DFT results

HSE06 ΔSCF on r2SCAN geometries run on rutile TiO2 (P42/mnm), Ga on Ti's site next to Mg on Ti's site, charge -3, atom: Mg with 6 O at 2.02 to 2.05 Å, part of the defect (remark: such values missed their lab check, which had only other elements; the frozen core may make Mg's shifts 10 to 20% too large) finished: ΔEB(Mg 2p) relative to Mg_Ti (q = -2) = -0.11 eV
HSE06 ΔSCF on r2SCAN geometries run on baddeleyite-type HfO2, complex formed by Ti incorporated on the Hf sublattice and Mg incorporated on the Hf sublattice (TiHf–MgHf), charge 0, atom: Mg with 7 O at 2.03 to 2.40 Å, part of the defect (remark: such values missed their lab check, which had only other elements; the frozen core may make Mg's shifts 10 to 20% too large) finished: ΔEB(Mg 2p) relative to Mg_Hf (q = -2) = 0.60 eV